DFT results

| Crystal | Symmetry | Case | Functional | EA [eV] |
|---|---|---|---|---|
| Ga3Al2P5 | Imm2 | (100) surface, 3.9 Å film | DFT-LDA | 3.96 |